- Mn4Fe2PtNi3 in P4mm, (110) face, 4.0 Å film: WC theoretical band gap 0.00 eV
- rhombohedral tungsten disulphide, two-dimensional crystal, 2 layers: r2SCAN+D3(BJ) mean distance to the nearest neighbour 2.406 Å, height between the outermost atoms 9.340 Å, mean spacing of the layers 6.217 Å